Computed values

At the DFT-HSE06 level, Co₄Mn₃Ni₅ (space group Amm2) shows a density of states within about 0.4 eV of the Fermi level of 0.279 states/eV per atom, a spin polarisation near the Fermi level of -25.13 % and a largest spin moment on one atom of 3.773 μB.

According to r²SCAN+rVV10, Cl_{Te} (8-fold site) in PbTe₃Tl₄ (space group I4/mcm) (1/12 substitution) (remark: doubtful: it includes the strain energy of another functional's geometry) has a substitution energy of -0.64 eV.

At the MGGAC level, neutral V_{N} (site 1 of 3) in AlBGaN₃ (space group Cmc2₁) (24 atoms per supercell) (remark: doubtful: the moment doesn't fit the electron count, so bands are partly filled on this k-mesh) shows a calculated widest gap near the Fermi level of 1.592 eV and a calculated gap between filled and empty levels of 0.000 eV.

According to DFT (LDA), Al₆Au₃Hf₂Ni₂PtZr₄ (space group Cm) (remark: doubtful: it includes the strain energy of another functional's geometry) has an energy of mixing from HfZr2Pt2NiAl3 and HfZr2Au2NiAl3 in the Amm2 structure of 2.410 meV/atom.

At the rMS-RPBEl level, the (112̄0) face of BaCuIrNi (space group R3m) (8.4 Å thin film) (remark: doubtful: it includes the strain energy of another functional's geometry) shows a surface energy of 1.31 J/m².

At the DFT-r2SCAN level, ScAgSn (space group P63mc) shows a lattice constant a of 4.585 Å, a lattice constant c of 7.088 Å, a density of 6.989 g/cm³, a mean distance to the nearest neighbour of 2.805 Å and a shortest distance between two atoms of 2.742 Å.

According to DFT-r2SCAN, neutral Ta_{Al} in AlIrTa (space group P6̄2m) (27 atoms per supercell) has a mean outward shift of the defect site's first shell of neighbours of 0.027 Å and a largest shift of a host atom of 0.262 Å.

According to DFT-HSE06, Rb2CaH4 (space group I4/mmm) has a hole mass (harmonic mean over directions) of 1.670 m_e.